* Pd(111) at 200 °C: RPBE adsorption energies and vibrations in a desorption rate by detailed balance T_desorption 498 K